DFT results

We ran rev-vdW-DF2 on the band of the twist of SiH2 bonded to two Si (mixed with the wag of SiH2 bonded to two Si; one mode per cell) at the reacting site after the step Si2H6(g) → Si2H5* + H* (at the two atoms of one dimer (bare Si and bare Si)) on clean Si(001)-2×1 (2.4 nm² cell) (remark: the product may have lower forms) and found that its harmonic wavenumber is 632 1/cm. We ran DFT (PBEsol) on the band of the bend of OH bonded to Si (mixed with the Si-O stretch of OH bonded to Si; motion of the slab's own bonds; one mode per cell) at the reacting site after the step O-H* + Si(nPr)Cl3 → O-Si(nPr)Cl2* + HCl on amorphous SiO2 with 4.1 OH per nm² (1.5 nm² cell) (remark: such values missed their lab check in r2SCAN+rVV10; one small patch, and a learned potential made the glass; the product may have lower forms) and found that its harmonic wavenumber is 951 1/cm.